{"compound": "Rh4TiAl3", "space_group": "P4/mmm, No. 123", "method": "DFT-r2SCAN", "frequency of the lowest Γ-point optical mode (negative values denote imaginary frequencies) [cm⁻¹]": 133.3}